## trigonal CdZn4Te5 (#156)
r²SCAN+rVV10 results
formation energy per atom: -0.51 eV/atom

## rhombohedral CaAg3HfTa3O12 (#161)
DFT (r2SCAN) results
formation energy per atom: -2.60 eV/atom

## trigonal Ca4Cd5O8(OH)F (#164)
HSE06+D3 results
formation energy per atom: -2.06 eV/atom

## monoclinic ScZr3C3Br2 (#10)
DFT (r2SCAN) results
formation energy per atom: -1.28 eV/atom

## orthorhombic PdGa2Ir3O12 (#65)
DFT (r2SCAN) results
formation energy per atom: -1.14 eV/atom

## rhombohedral In2Ta3S6 (#155)
r²SCAN+rVV10 results
formation energy per atom: -1.07 eV/atom

## rhombohedral K2Ba2ZrTiTa2O12 (#166)
DFT (r2SCAN) results
formation energy per atom: -3.21 eV/atom

## Cs20Li2Cu8TiNb8MoTe40 (C2)
DFT (r2SCAN) results
formation energy per atom: -0.86 eV/atom

## GaZr3N2 (P63/mmc)
DFT (r2SCAN) results
formation energy per atom: -1.48 eV/atom

## trigonal Sc6Mg2B8F (#156)
DFT (r2SCAN) results
formation energy per atom: -0.95 eV/atom

## monoclinic LiAgMg2Pd(PO4)2(SO4) (#15)
r²SCAN+rVV10 results
formation energy per atom: -2.10 eV/atom

## Cu12Ga (R-3)
DFT (r2SCAN) results
formation energy per atom: -0.03 eV/atom

## tetragonal PdSeBr (#131)
DFT (r2SCAN) results
formation energy per atom: -0.42 eV/atom

## monoclinic Lu7ThV8O24 (#6)
DFT (r2SCAN) results
formation energy per atom: -3.27 eV/atom

## antiperovskite Ni3InC
DFT (r2SCAN) results
formation energy per atom: -0.05 eV/atom

## triclinic BaBi4Ti4O15 (#1)
DFT (r2SCAN) results
formation energy per atom: -2.52 eV/atom

## trigonal Hf9ZrInGa3C6Sb (#156)
DFT (r2SCAN) results
formation energy per atom: -0.86 eV/atom

## trigonal Na2NbF6 (#162)
DFT (r2SCAN) results
formation energy per atom: -3.20 eV/atom

## orthorhombic CaZn(CO3)2 (#53)
PBE0 results
formation energy per atom: -1.93 eV/atom

## tetragonal KPt8Si8 (#89)
DFT (r2SCAN) results
formation energy per atom: -0.69 eV/atom

## NiZr2Te4 (P-3m1), no spin
DFT (r2SCAN) results
formation energy per atom: -0.89 eV/atom

## RbSr2GdSn12O16 (P1)
DFT (r2SCAN) results
formation energy per atom: -1.77 eV/atom

## orthorhombic GaAlO3 (#33)
hybrid DFT (HSE06) results
formation energy per atom: -2.54 eV/atom

## La2MgTiO6 (P21/c)
hybrid DFT (HSE06) results
formation energy per atom: -3.40 eV/atom